Formula, Space group, Case, Theory, Remark, F 1s core-level binding energy shift relative to substitutional F on the O site in charge state +1 [eV], "Initial-state component of the F 1s XPS chemical shift, referenced to fluorine substituting for oxygen in the +1 charge state [eV]", F 1s XPS shift due to final-state effects (referenced to fluorine substituting for oxygen in the +1 charge state) [eV]
α-aluminum(III) oxide, #167, "F–Ga defect pair (F(O)–Ga(Al)), charge +1, atom: F with 3 Al at 1.92 to 2.18 Å and 1 Ga at 2.27 Å, part of the defect", r2SCAN ΔSCF, "such values missed their lab check, which had only other elements", -0.19, -0.16, -0.03